First-principles data

Q: What does GGA-PBEsol give for CdCuSSe (P3m1) (at 4 GPa)?
A: The electronic density of states near the Fermi level (within about 0.2 eV) is 0.555 states/eV per atom and the mean Fermi speed is 3.883 10⁵ m/s.

Task: estimate the r2SCAN meta-GGA result for alpha-Ti (P6_3/mmc, no. 194).
Answer: electronic density of states near the Fermi level (within about 0.2 eV) 0.897 states/eV per atom and mean Fermi speed 3.173 10⁵ m/s